- loss of one H atom from adsorbed HCOOH to the Mo(321) surface, leaving HCOO* and H*, at a CH2CHCH2 precoverage of 2.7 per nm², cell cross-section 1.11 nm^2: harmonic transition-state theory on optB88-vdW//rev-vdW-DF2 (remark: the same calculation in rev-vdW-DF2 missed its lab check on clean surfaces' barriers; any barrier to entering the layer is left out) log10 of the reaction probability per collision from the gas (300 °C, if the layer doesn't block it) 0.0
- reaction CH3OH* → CH3O* + H* on Ir(211) precovered with 1.6 hfac per nm², 1.82 nm² cell, hfac: hexafluoroacetylacetonate: harmonic transition-state theory on rev-vdW-DF2 (remark: this method missed its lab check on clean surfaces' barriers; any barrier to entering the layer is left out) log10 of the reaction probability per collision from the gas (300 °C, if the layer doesn't block it) 0.0